Simulation summary

When neutral v(Cr) in TiCrAl₆ [#123] (32-atom simulation cell) is calculated with DFT (r2SCAN), the density of states within about 0.4 eV of the Fermi level is 0.333 states/eV per atom, the spin polarisation near the Fermi level is -20.59 %, the net spin moment of the cell is 4.973 μB and the largest spin moment on one atom is 2.706 μB. When Nb₅Te₄(1 0 1) surface [#87] (13.7 Å thin film) is calculated with DFT (PBEsol), the density of states within about 0.2 eV of the Fermi level is 0.670 states/eV per atom.